DFT results

Compound; Space group; Case; Theory; Remark; Result
monoclinic ordered Cs1.5Rb0.5AuP; Pm; neutral point defect V(P) (6-fold site), relative to the pure elements, supercell of 32 atoms; DFT-PBEsol; -; E_form 2.56 eV
(10-10) trigonal Al3Ni2Pt surface; P-3m1; t_film = 7.2 Å; TM; doubtful; density of states within about 0.2 eV of the Fermi energy 0.473 states/eV per atom
tetragonal ordered Hf1.5Zr0.5Rh; P4mm; vanadium substituting for Hf (next to 5 Hf, 4 Rh and 4 Zr), substituted fraction x = 1/12; DFT (r2SCAN); -; "lattice parameter a 3.242 Å; unit-cell parameter c 10.52 Å; average distance from the dopant site to its 13 nearest neighbors 3.017 Å; change in cell volume per atom -1.720 %"
hexagonal AlCu11; P-62m; point defect Pd(Cu) (site 4 of 4), substituted fraction x = 1/33; DFT (LDA); doubtful: it includes the strain energy of another functional's geometry; energy of substitution -0.20 eV